Simulation summary

crystal	space group	theory	absorption cross section per particle volume (C$_{abs}$/V) for a small sphere immersed in water, 400 to 700 nm [μm²/μm³]	absorption cross section per particle volume (C$_{abs}$/V) for a small sphere immersed in water, 700 to 1350 nm [μm²/μm³]
W2As3	C2/m	r2SCAN meta-GGA	9.7	4.8
Al2 Ni2 Y1	#139	r2SCAN meta-GGA	25	5.8
MnFe3Co4	Im-3m	r2SCAN meta-GGA	12	5.2
Sc4Pt2Zn5	P2/m	r2SCAN meta-GGA	22	4.7
Al1 Sn1 Zr4	#97	r2SCAN meta-GGA	17	5.9
MgPdP	P21/m	r2SCAN meta-GGA	14	11
Ga3 La4 Zn1	#139	r2SCAN meta-GGA	16	3.8
Pt2 Sn1 Tm1	#194	r2SCAN meta-GGA	22	5.6
Ba2 In1 Pt2	#15	r2SCAN meta-GGA	23	5.7
N4 Ru1 Zr6	#63	r2SCAN meta-GGA	21	4.7
Co2 Si1	#62	r2SCAN meta-GGA	17	4.7
Mn1 Mo1 Sc2	#99	r2SCAN meta-GGA	15	4.4
Hf3ZrPd2	P4mm	r2SCAN meta-GGA	14	4.5
As1 Pd2 Te1	#187	r2SCAN meta-GGA	24	3.3
LaCu2In	Fm-3m	r2SCAN meta-GGA	23	4.2
Hf1 Ni1 Pd1	#107	r2SCAN meta-GGA	12	7.7
Ir2 Sc1 Ta1	#6	r2SCAN meta-GGA	12	4.2
As2 Eu1 Ni2	#139	r2SCAN meta-GGA	25	7.0
Mg2Cu3In3	P63/mcm	r2SCAN meta-GGA	8.1	2.6
S1 Si1 Zr1	#129	r2SCAN meta-GGA	12	5.9
Ir1 S8 Ti3	#166	r2SCAN+rVV10	12	6.5
Ga2 In1 Ir5 Y2	#127	r2SCAN meta-GGA	17	4.4
Al4 Pd1 Sr1	#63	r2SCAN meta-GGA	15	4.3
Ca2RhAg3	R-3m	r2SCAN meta-GGA	21	5.8